First-principles data

Within CCSD(T)//PBE0-D3(BJ), the gas-phase reaction Ti(NMe2)3(dmp) → Ti(NMe2)3 + dmp (dmp: 3-dimethylaminopropyl) (remark: not checked against measurements) is found to have a bond dissociation enthalpy at 298 K of 297.7 kJ/mol.
Within r2SCAN on HSE06 geometries, substitutional aluminum on the gallium site adjacent to a native nitrogen interstitial in alpha-GaN (charge +2, spin 1/2, about C1 symmetry, nucleus: Ga with 4 N at 1.92 to 1.97 Å, 5.36 Å from the atom with the most spin) is found to have a quadrupole coupling eQVzz/h of ⁶⁹Ga of -9.29 MHz and a net spin on the atom (in its Voronoi cell) of 0.002 electrons.
CH2C(C)CH2_ads → CH2C(C)CH_ads + H_ads on aluminum-terminated RuAl(100) was studied in r2SCAN+rVV10//rev-vdW-DF2 (remark: the same calculation in rev-vdW-DF2 missed its lab check), where its activation barrier from the adsorbed reactant equals 1.94 eV.
Within rev-vdW-DF2, the elementary step CoH(PF3)3* + * → CoH(PF3)2* + PF3* on Si-terminated CoSi2(111) (remark: this method puts whole depositions too far uphill) is found to have a reaction energy (each species adsorbed separately) of -0.95 eV.
One CO molecule in amorphous organosilicate dielectric (SiCOH) containing one -CH3 group per silicon atom (simulated as Si22C22O33H66) (at one cell's bottleneck, centred 1.36 Å from the nearest atom of the undisturbed glass, closest contact C to H 2.55 Å, at the transition state) was studied in r2SCAN+rVV10 (remark: the glass is a bond-switching model; a lower path may be missing; the top is approximate, as no saddle converged), where its harmonic wavenumber of the guest with the glass held still (highest mode) equals 2180 cm-1, its harmonic wavenumber of the guest with the glass held still (2nd highest mode) equals 150 cm-1, its harmonic wavenumber of the guest with the glass held still (3rd highest mode) equals 140 cm-1, its harmonic wavenumber of the guest with the glass held still (4th highest mode) equals 130 cm-1 and its harmonic wavenumber of the guest with the glass held still (5th highest mode) equals 100 cm-1.
Si–Si bond rupture in aqueous medium with F⁻ as the etching species (silicon represented by the cluster Si(OH)3–SiH3) (3 further explicit waters, etchant at 1 mol/L, associative path) was studied in LC-ωPBE-D3(BJ)/SMD//B3LYP-D4 (remark: this method missed its lab check), where its Gibbs energy barrier at 25 °C (largest rise from the reactants or any minimum reached first) equals 71.0 kJ/mol and its log10 of the Eyring rate per bond in s⁻¹ (25 °C, 1 mol/L of etchant) equals 0.3.
Within GGA-PBEsol, randomly placed Nb atoms on Al sites in Al3Nb [I4/mmm] (D022 structure, 3.1 per 100 lattice sites, or 4% of the Al sites) is found to have a shortest distance from Nb to the nearest Nb of 2.58 Å, a shortest distance from Nb to the nearest Al of 2.62 Å and a shortest distance from Al to the nearest Al of 2.67 Å.
Within LDA + Kubo-Greenwood on PBEsol geometries, random vacancies on the Al sublattice of Ni2Al3 [#164] (6.0 per 100 lattice sites, or 10% of the Al sites, atoms at rest, averaged over directions) (remark: not checked against measurements) is found to have a residual resistivity of 52.2 μΩ cm and a residual resistivity per defect concentration of 8.7 μΩ cm per % of sites.
Within LAK + Boltzmann transport with a constant mean free path, YCoAl2 [#63] (r2SCAN structure, axes a < c < b) (remark: the same calculation in r2SCAN missed its lab check) is found to have an ordinary weak-field Hall coefficient at 295 K (negative if electron-like) (field along a) of -2.54 ×10⁻¹⁰ m³/C, an ordinary weak-field Hall coefficient at 295 K (negative if electron-like) (field along b) of 1.49 ×10⁻¹⁰ m³/C, an ordinary weak-field Hall coefficient at 295 K (negative if electron-like) (field along c) of -1.99 ×10⁻¹⁰ m³/C and an ordinary weak-field Hall coefficient at 295 K (negative if electron-like) (averaged over directions) of -1.01 ×10⁻¹⁰ m³/C.
A Zn atom (with a share of the trapped electrons; neighbours O at 1.92, 1.94 and 1.98 Å; nearest metal Zn at 2.69 Å; 2.18 Å from the defect) at an O vacancy (charge 0; the missing O was bonded to 3 In and 2 Zn; nearest metals In at 1.5 Å, Zn at 2.2 Å, Zn at 2.3 Å, In at 2.6 Å and In at 2.6 Å) in amorphous In-Zn-O with In:Zn = 1:5 was studied in r²SCAN (remark: not checked against measurements; a learned potential made the glass; with the core hole its sign may differ), where its initial-state Zn 1s binding-energy shift (relative to its element's mean in the defect-free film) equals 0.41 eV and its initial-state Zn 1s binding-energy shift (relative to the same atom without the defect) equals 0.61 eV.
Within HSE06 on r2SCAN geometries, an O atom (bonded to 1 In and 2 Ga; 3.93 Å from the defect) at an O vacancy holding one H (charge +1; as H on metal; the missing O was bonded to 1 In and 2 Ga; nearest metals Ga at 1.8 Å, Ga at 2.2 Å, In at 2.5 Å, Ga at 2.8 Å and In at 3.6 Å) in amorphous In-Ga oxide (In:Ga = 1:1) (remark: such values missed their lab check; a learned potential made the glass) is found to have a quadrupole coupling C_Q of ¹⁷O of 6.37 MHz.
atomic O adsorbed on Si-terminated tetragonal MoSi2(112) precovered with 14.5 O per nm² (1.24 nm² cell) was studied in r2SCAN+rVV10//rev-vdW-DF2 (remark: the same calculation in rev-vdW-DF2 missed its lab check on clean surfaces; the surface itself rearranges; the layer has a lower arrangement that the search missed; may include a further rebuilding of the surface), where its formation energy (against H2O(g) and H2(g)) equals -0.91 eV and its change in adsorption energy from the clean surface (positive if weaker) equals -0.01 eV.
A Zn atom (bonded to 4 O; 3.32 Å from the defect) at an O vacancy (charge 0; the missing O was bonded to 1 In and 3 Zn; nearest metals In at 1.9 Å, Zn at 2.0 Å, Zn at 2.5 Å, Zn at 2.6 Å and Zn at 3.3 Å) in amorphous In-Zn oxide (In:Zn = 1:2) was studied in HSE06 on r2SCAN geometries (remark: such values missed their lab check; a learned potential made the glass; the structure isn't a minimum in HSE06; includes a lasting rearrangement of the glass; the sign means little, as η is near 1), where its quadrupole coupling C_Q of ⁶⁷Zn equals -10.9 MHz.
layered hexagonal (held flat) GaN with La on 8.33% of the cation sites (clamped to the wurtzite phase's (0001) plane at 0% biaxial strain, one quasi-random Ga44La4N48 cell) was studied in r2SCAN+rVV10, where its mean Bader charge of Ga equals 1.66 e, its mean Bader charge of La equals 1.86 e and its mean Bader charge of N equals -1.68 e.
An In atom (bonded to 6 O and 1 H; to 6 O without the defect; 2.38 Å from the defect) at interstitial H (charge -1; as H on metal; nearest metals In at 1.7 Å, In at 2.4 Å, In at 3.1 Å, Zn at 3.3 Å and Zn at 3.6 Å) in amorphous In-Ga-Zn-O (In:Ga:Zn = 4:2:3) was studied in HSE06 on r2SCAN geometries (remark: such values missed their lab check, which had only other elements; a learned potential made the glass; usually not the lowest form at this charge), where its quadrupole coupling C_Q of ¹¹⁵In equals -337 MHz.
The etch step (*Si)2SiF2 → the surface without it + SiF2(g) (SiF2 leaving; once the site has reacted with 1 HF) on Si(100)-(2×1) passivated with one H per dimer atom (two per dimer) (1.18 nm² cell) was studied in RPBE//r2SCAN+rVV10 (remark: r2SCAN+rVV10 missed its lab check on desorption), where its reaction energy (to the separated products) equals 2.39 eV.
the elementary step TaHF4(ads) + H(ads) → TaF4(ads) + H2(ads) on the Al-terminated (110) surface of Al3Ta was studied in harmonic transition-state theory on rev-vdW-DF2 (remark: this method missed its lab check on barriers), where its log10 of the forward rate constant in s⁻¹ (200 °C, per site at unit coverages) equals 5.7, its log10 of the forward rate constant in s⁻¹ (300 °C, per site at unit coverages) equals 7.0, its log10 of the forward rate constant in s⁻¹ (400 °C, per site at unit coverages) equals 7.9 and its log10 of the backward rate constant in s⁻¹ (300 °C, per site at unit coverages) equals 4.1.
Within r2SCAN+rVV10, the reaction [C6H5N]H* + SiH(NMe2)3 → [C6H5N]SiH(NMe2)2* + HNMe2 (SiH(NMe2)3 = tris(dimethylamino)silane) at a full inhibitor layer of aniline (bound by aniline → C6H6N* + ½ H2; 1.9 per nm²) on clean ruthenium (0001) surface (1.57 nm² cell) (remark: not checked against measurements) is found to have a transition-state energy (relative to the separated reactants) of 0.14 eV and an activation barrier (from the adsorbed state) of 1.12 eV.
Within r²SCAN, the Σ57 (227)[1-10] symmetric tilt grain boundary in fcc Rh (remark: may include another fault beside the boundary) is found to have a shortest Rh-Rh distance of 2.53 Å.
Within HSE06-D3(BJ)//r2SCAN+rVV10, the reaction CH3* + H* → CH4(g) (recombinative desorption) at two neighbouring top atoms (Ga-CH3 and Ga-H) on otherwise H-covered GaN(0001), with one In atom in the nearest like top site that isn't bonded to the site (H on three top atoms in four, 1.05 nm² cell) (remark: r2SCAN+rVV10 missed its lab check on barriers) is found to have an activation barrier of 2.64 eV and a reverse barrier (from the adsorbed products) of 0.55 eV.
Within HSE, substitutional antimony on the aluminum site in α-Al2O3 (net spin 1 μB at charge +1 and 0 μB at charge 0) (remark: one charge is never the lowest (negative U); from an extrapolated curve; such barriers missed their lab check, and real ones can be far lower) is found to have a classical capture barrier from the configuration-coordinate curves (electron capture at charge +1) of 0.98 eV.
Within rev-vdW-DF2//r2SCAN+rVV10, the reaction Ru(PhEt)(Et-chd) → Ru(PhEt)* + Et-chd (Ru(PhEt)(Et-chd) = (1-ethyl-1,4-cyclohexadiene)(ethylbenzene)ruthenium) on Cu2O(100) with 5.6 bridging OH/nm² (model of native copper oxide) (1.43 nm² cell) (remark: r2SCAN+rVV10 missed its lab check on barriers; a higher saddle may lie on the way; a lower path may exist; crowded by its periodic images) is found to have an activation barrier (from the adsorbed state) of 2.54 eV.
An O atom (bonded to 1 In, 1 Ga and 1 Zn; 3.55 Å from the defect) at an O vacancy (charge 0; the missing O was bonded to 1 In, 1 Ga and 1 Zn; nearest metals Ga at 1.5 Å, Zn at 1.7 Å, In at 2.3 Å, Zn at 3.0 Å and Zn at 3.2 Å) in low-density non-crystalline InGaZnO4 (mass density 5.24 g/cm³) was studied in LAK on r2SCAN geometries (remark: such values missed their lab check; a learned potential made the glass; the structure isn't a minimum in HSE06), where its quadrupole coupling C_Q of ¹⁷O equals -3.48 MHz.
Within ωB97M-V//ωB97X-D3(BJ), gaseous Ru(NMe2)2 (name: bis(dimethylamido)ruthenium) (remark: a ground state's spin is unsure) is found to have a Ru 5s share of the extra electron's orbital in the relaxed anion of 52 %, a Ru 4d share of the extra electron's orbital in the relaxed anion of 42 % and a root-mean-square radius of the extra electron's orbital in the relaxed anion of 1.9 Å.
Within PBE0-D3(BJ)//ωB97X-D3(BJ), the gas-phase ion-pair formation e⁻ + TaO2H → Ta(O)H⁺ + O⁻ + e⁻ (remark: not checked against measurements; a ground state's spin is unsure) is found to have a thermochemical threshold energy at 0 K of 13.48 eV.
an additional calcium atom in the amorphous Si3N4 matrix (charge 0, mean over cells' lowest sites) was studied in PBEsol on r2SCAN geometries (remark: not checked against measurements; a learned potential made the glass; the guest binds to a flaw of the glass in some cells), where its solution energy (against bulk Ca) equals -2.02 eV and its solution energy (against a free Ca atom) equals -4.12 eV.
Within PBEsol on r2SCAN+rVV10 geometries, rutile-type TiO2 ((111) film strained 25% of the way to the lattice of WO2, space group C2/c, the ideal rutile cell's axes a ≤ b) (remark: this method missed its lab check) is found to have an optical permittivity along a of 7.10, an optical permittivity along b of 7.10 and an optical permittivity along c of 8.71.
The mean line of the regular S atoms inside the monolayer MoS2 in a stack of h-BN on monolayer MoS2 was studied in PBEsol on HSE06+D3(BJ) geometries (remark: one small model of the interface), where its standard deviation over atoms of the initial-state S 2p shift equals 0.00 eV.
Within rev-vdW-DF2, outward diffusion of B at the Ru/Si-terminated CsCl-type RuSi(110) surface (1.4 B atoms/nm², from its most stable site 2.15 to 4.3 Å deep to that up to 2.15 Å deep) (remark: not checked against measurements) is found to have an overall barrier (without zero-point energy) of 2.22 eV, a zero-point correction to the barrier of -0.03 eV and a rate prefactor (300 °C) of 9.1e+12 s⁻¹.
the reaction SiI* + H* → HI* + Si* on Si-terminated PtSi(011) (axes b < a < c) was studied in RPBE//rev-vdW-DF2 (remark: not checked against measurements), where its reaction energy (each species adsorbed separately) equals 1.68 eV.
The reaction O-H* + Hf(OtBu)4 → O-Hf(OtBu)3* + tBuOH (Hf(OtBu)4 = tetrakis(tert-butoxo)hafnium) at a full inhibitor layer of aniline (bound by aniline + OH* → C6H6N* + H2O; 4.2 per nm²) on amorphous HfO2 with 6.7 OH per nm² (1.19 nm² cell, gas at 10 Pa) was studied in transition-state theory on optB88-vdW//r2SCAN+rVV10 (remark: not checked against measurements; a surface atom is drawn up, over an unknown barrier; an unconfirmed saddle; crowded by its periodic images; one patch of a glass that a learned potential made; the separated products may be too high; with estimated vibrations), where its log10 of the net rate per site in s⁻¹, ignoring competing reactions (150 °C) equals -18.3, its log10 of the net rate per site in s⁻¹, ignoring competing reactions (250 °C) equals -16.3 and its log10 of the net rate per site in s⁻¹, ignoring competing reactions (350 °C) equals -15.0.
Within HSE, V_O + H near the interface of a-Al2O3 on a-In3GaZn2O8 (5.2 Å into the amorphous Al2O3 from interface 1) (remark: one site in one model) is found to have a net spin moment (charge state +1) of 0.00 μB, a length of the H atom's shortest bond, to Al (charge state +1) of 1.699 Å and an intrinsic atomic orbital (IAO) charge of the H atom (charge state +1) of -0.25 e.